Calculated properties

an isolated pair of neutral Ru and Cs atoms (lowest electronic state found, head-on collision, by centre-of-mass energy) was studied in scalar-relativistic CCSD(T) (remark: not checked against measurements), where its internuclear separation at closest approach for E = 1000 eV equals 0.719 angstrom and its internuclear separation at closest approach for E = 3000 eV equals 0.519 angstrom.

an isolated pair of neutral Fe and La atoms (lowest electronic state found, head-on collision, by centre-of-mass energy) was studied in scalar-relativistic ωB97M-V (remark: not checked against measurements), where its internuclear separation at closest approach for E = 1 eV equals 1.695 angstrom, its internuclear separation at closest approach for E = 3 eV equals 1.604 angstrom, its internuclear separation at closest approach for E = 10 eV equals 1.458 angstrom, its internuclear separation at closest approach for E = 30 eV equals 1.279 angstrom, its internuclear separation at closest approach for E = 100 eV equals 1.055 angstrom and its internuclear separation at closest approach for E = 300 eV equals 0.849 angstrom.